{"formula": "BaEuGe₄Ir₂Ru₂", "sg": "C222", "xc": "HSE06", "volume per atom [A^3/atom]": 19.6}
{"formula": "Ba3Li2Zn", "sg": "P4/mmm", "xc": "AM05", "near-Fermi-level density of states (DOS, window half-width ≈ 0.2 eV) [states/eV per atom]": 1.026}
{"formula": "ordered Ba₀.₅Sr₀.₅Cu₂O₂", "sg": "I4̄m2", "xc": "HSE06+D3(BJ)", "theoretical E_gap [eV]": 2.88}
{"formula": "ordered Ba₀.₅Ca₀.₅ZnCd", "sg": "P3̄m1", "xc": "r2SCAN", "remark": "without LO-TO splitting", "ω_max(Γ) [cm-1]": 179}
{"formula": "Mn₄NbPb", "sg": "F4̄3m", "xc": "WC", "total magnetic moment per atom [μ_B/atom]": 1.48}
{"formula": "Ag₂SSiTe₃Zn", "sg": "Cm", "xc": "PET-MAD-S 1.6 (machine-learned potential)", "B0 [GPa]": 48}
{"formula": "PtGe", "sg": "C2/m", "case": "at 2 GPa", "xc": "PBEsol", "minimum optical phonon frequency ω_min at the Γ point (imaginary modes negative) [cm-1]": 55.85}
{"formula": "C₂IrLa", "sg": "Cmcm", "xc": "PET-OMat-S (machine-learned potential)", "minimum optical phonon frequency ω_min at the Γ point (imaginary modes negative) [cm-1]": 81.17}
{"formula": "B₂GaP₂Sb", "sg": "P3m1", "xc": "SevenNet-l3i5 (machine-learned potential)", "B0 [GPa]": 88}
{"formula": "Ba2ZnO3", "sg": "Immm", "xc": "M06-HF", "theoretical Eg^dir [eV]": 8.215}
{"formula": "PbTe2", "sg": "I4/mcm", "xc": "PBEsol", "B0 [GPa]": 45}
{"formula": "BaGa₂Si₂", "sg": "P3̄m1", "xc": "HSE06", "near-Fermi-level density of states (DOS, window half-width ≈ 0.2 eV) [states/eV per atom]": 0.122}
{"formula": "As₂BeCsK₂Rb", "sg": "R3m", "xc": "r2SCAN", "volume per atom [A^3/atom]": 38.0}
{"formula": "LiNiP", "sg": "P4/nmm", "xc": "PBEsol", "out-of-plane (c-axis) ρλ product [10⁻¹⁶ Ω m²]": 13.50}
{"formula": "AgBr₃", "sg": "R3̄m", "xc": "LDA", "remark": "doubtful: it relaxed to a cell whose proportions differ from the given one's by over 8%", "volume per atom [A^3/atom]": 28.4}
{"formula": "AsNi₅Si", "sg": "P4/mmm", "case": "+1% [001] uniaxial strain", "xc": "HSE06", "theoretical E_gap [eV]": 0.00}